At the DFT-r2SCAN level, GeTa₄Zn (No. 124) shows an electrons per atom (filled shells, Ge 4p) of 3.0 and a band centre from the Fermi level (filled shells, Ge 4p) of -4.42 eV.
According to DFT-r2SCAN, Zr9Mo4Ir (P63/mmc) has an electrons per atom (filled shells, Zr 4d) of 3.0, a band centre from the Fermi level (filled shells, Zr 4d) of -1.63 eV, an electrons per atom (filled shells, Mo 4d) of 5.3, a band centre from the Fermi level (filled shells, Mo 4d) of -2.00 eV, an electrons per atom (filled shells, Ir 5d) of 8.0 and a band centre from the Fermi level (filled shells, Ir 5d) of -3.56 eV.
According to DFT-r2SCAN, Li₆MgPb₂ (No. 164) has an electrons per atom (filled shells, Pb 6s) of 1.7, a band centre from the Fermi level (filled shells, Pb 6s) of -8.84 eV, an electrons per atom (filled shells, Pb 6p) of 4.2 and a band centre from the Fermi level (filled shells, Pb 6p) of -1.99 eV.
According to r²SCAN+U, La₃O₁₀U₂ (No. 1) has an electrons per atom (filled shells, U 5f) of 2.4, a band centre from the valence band top (filled shells, U 5f) of -2.36 eV, an electrons per atom (filled shells, O 2p) of 4.6 and a band centre from the valence band top (filled shells, O 2p) of -2.99 eV.
According to DFT-r2SCAN, AsIrOY (No. 129) has an electrons per atom (filled shells, As 4p) of 3.5, a band centre from the Fermi level (filled shells, As 4p) of -5.23 eV, an electrons per atom (filled shells, O 2p) of 4.9 and a band centre from the Fermi level (filled shells, O 2p) of -5.06 eV.
At the DFT-r2SCAN level, O₈RbS₂Sc (No. 164) shows an electrons per atom (filled shells, O 2p) of 4.9 and a band centre from the valence band top (filled shells, O 2p) of -2.74 eV.
At the r²SCAN+rVV10 level, GeRbS₄Y (No. 11) shows an electrons per atom (filled shells, S 3p) of 4.7 and a band centre from the valence band top (filled shells, S 3p) of -2.01 eV.
According to DFT-r2SCAN, Na3Ba7Pt2 (Cmmm) has an electrons per atom (filled shells, Ba 5p) of 6.0, a band centre from the Fermi level (filled shells, Ba 5p) of -14.55 eV, an electrons per atom (filled shells, Pt 5d) of 9.5 and a band centre from the Fermi level (filled shells, Pt 5d) of -3.15 eV.
At the DFT-r2SCAN level, Ca₈MgPd₂ (No. 12) shows an electrons per atom (filled shells, Pd 4d) of 9.7 and a band centre from the Fermi level (filled shells, Pd 4d) of -3.00 eV.
At the DFT-r2SCAN level, Li₂NaPaS₄ (No. 10) shows an electrons per atom (filled shells, Pa 6d) of 2.8, an electrons per atom (filled shells, Pa 5f) of 1.7, a band centre from the valence band top (filled shells, Pa 5f) of -1.12 eV, an electrons per atom (filled shells, S 3p) of 4.7 and a band centre from the valence band top (filled shells, S 3p) of -1.63 eV.
According to DFT-r2SCAN, NASICON-type Ge₃Hf₂Na₄O₁₂ has an electrons per atom (filled shells, O 2p) of 5.1 and a band centre from the valence band top (filled shells, O 2p) of -1.87 eV.
According to DFT-r2SCAN, MnOSe₆Y₄ (No. 186) has an electrons per atom (filled shells, Y 4d) of 1.4, a band centre from the valence band top (filled shells, Y 4d) of -2.81 eV, an electrons per atom (filled shells, Mn 3d) of 5.3, a band centre from the valence band top (filled shells, Mn 3d) of -2.91 eV, an electrons per atom (filled shells, O 2p) of 4.9 and a band centre from the valence band top (filled shells, O 2p) of -4.42 eV.
According to r²SCAN+rVV10, At₂Cl₃Rb₆ (No. 12) has an electrons per atom (filled shells, Rb 4p) of 6.0, a band centre from the Fermi level (filled shells, Rb 4p) of -13.27 eV, an electrons per atom (filled shells, At 6p) of 5.7, a band centre from the Fermi level (filled shells, At 6p) of -3.97 eV, an electrons per atom (filled shells, Cl 3p) of 5.8 and a band centre from the Fermi level (filled shells, Cl 3p) of -5.26 eV.
According to DFT-r2SCAN, Ti4Sn2N (Pbam) has an electrons per atom (filled shells, N 2p) of 4.1 and a band centre from the Fermi level (filled shells, N 2p) of -5.54 eV.
According to DFT-r2SCAN, CrNbZr (No. 74) has an electrons per atom (filled shells, Zr 4d) of 2.9, a band centre from the Fermi level (filled shells, Zr 4d) of -1.34 eV, an electrons per atom (filled shells, Nb 4d) of 4.4, a band centre from the Fermi level (filled shells, Nb 4d) of -1.67 eV, an electrons per atom (filled shells, Cr 3d) of 5.0 and a band centre from the Fermi level (filled shells, Cr 3d) of -1.81 eV.
At the DFT-r2SCAN level, Bi₂Co₂HfTi (No. 6) shows an electrons per atom (filled shells, Hf 5d) of 3.1, a band centre from the valence band top (filled shells, Hf 5d) of -2.08 eV, an electrons per atom (filled shells, Ti 3d) of 2.9, a band centre from the valence band top (filled shells, Ti 3d) of -1.37 eV, an electrons per atom (filled shells, Co 3d) of 8.1 and a band centre from the valence band top (filled shells, Co 3d) of -1.24 eV.